Within LAK on r²SCAN geometries, a metal with a share of the trapped electrons at interstitial H (charge -1; with two electrons trapped on metals) in amorphous InGaZnO₄ (remark: such values missed their lab check, which had only other elements; a learned potential made the glass; some sites may ionize in a larger cell; some sites aren't minima in HSE06; most sites include a lasting rearrangement of the glass; most sites are probably less stable than at charge +1) is found to have a mean magnitude of the ¹¹⁵In quadrupolar coupling constant C_Q over 67 sites where that atom is In of 275 MHz, a smallest absolute ¹¹⁵In quadrupole coupling constant C_Q among 67 sites where the atom is In of 126 MHz, a maximum magnitude of the ¹¹⁵In quadrupolar coupling constant C_Q over 67 In sites of 488 MHz, a 1σ variation over 67 In sites in the unsigned ¹¹⁵In NMR quadrupolar coupling C_Q of 84 MHz, a mean absolute ¹¹⁵In NQCC (C_Q) for the 3 sites with 2 O in the first coordination shell of 327 MHz and a mean absolute ¹¹⁵In NQCC (C_Q) for the 18 sites with 3 O in the first coordination shell of 312 MHz.